a KSbP2S6(100) slab (No. 4) was studied in r²SCAN+rVV10, where its E_surf equals 0.3 J/m^2.
α-dinitrogen tetraoxide was studied in r²SCAN+rVV10, where its E_form equals -0.2 eV per atom.
Within r²SCAN+rVV10, Sr3As4 (No. 43) is found to have a shear modulus μ of 26 GPa and a Young's modulus E of 65 GPa.
Within r²SCAN+rVV10, AuK2Sb (No. 63) is found to have a mass density of 5.00 g/cc, an E_hull (compound itself excluded from the hull) of -38 meV atom⁻¹ and an E_coh of 2.68 eV per atom.
In2SeS2 (No. 109) was studied in r2SCAN, where its cell volume per atom equals 31 Å³ per atom.
Within r2SCAN, a La12Y11ScO48(11-1) slab (No. 8) is found to have an E_surf of 0.9 J/m^2.
Within r2SCAN, Zn4Co2Ti5 (No. 55) is found to have a cell volume per atom of 14 Å³ per atom.
Y2InAl2 (Cmmm) was studied in r²SCAN+rVV10, where its elongation of the equilibrium crystal habit equals 1.13, its equilibrium crystal shape (ECS) flatness equals 1.046, its relative area of the most exposed facet family in the Wulff construction equals 28 %, its weighted surface energy of the Wulff shape equals 1.32 J/m^2, its 5 nm particle formation energy equals -0.340 eV per atom and its sphericity (Wulff construction) equals 0.95.
Nb36CrSi23 (Pmm2) was studied in PBEsol, where its shear modulus μ equals 120 GPa and its Young's modulus E equals 302 GPa.
Within HSE06, half-Heusler BiNiTb (remark: 4f levels left out) is found to have a calculated minimum direct band gap of 1.22 eV and a calculated band-gap energy (incl. SOC) of 0.27 eV.
Within r2SCAN, a TaZr2Ge2(201) slab (No. 127) is found to have an E_surf of 2.0 J/m^2.
Li2NaAsO4 (No. 31) was studied in r2SCAN, where its calculated energy gap equals 4.9 eV.